| crystal | system | method | remark | change in initial-state O 1s binding energy caused by the defect at one atom 2.7 Å from its centre [eV] | change in initial-state Si 2p binding energy caused by the defect at one atom 3.2 Å from its centre [eV] | change in initial-state O 1s binding energy caused by the defect at one atom 3.3 Å from its centre [eV] | change in initial-state Si 2p binding energy caused by the defect at one atom 3.6 Å from its centre [eV] | change in initial-state O 1s binding energy caused by the defect at one atom 3.6 Å from its centre [eV] | change in initial-state C 1s binding energy caused by the defect at one atom 3.8 Å from its centre [eV] |
|---|---|---|---|---|---|---|---|---|---|
| SiO$_{2}$/4H-SiC(11$\bar{2}$0) interface | O vacancy (charge 0; 3.1 Å into the amorphous SiO2 from the interface; nearest its centre are Si at 1.1 Å, Si at 1.5 Å and O at 1.8 Å) in a stack | PBEsol on HSE06 geometries | atoms' shifts narrowly missed their lab check; one small model of the interface | -0.07 | 0.04 | -0.08 | 0.07 | -0.03 | 0.10 |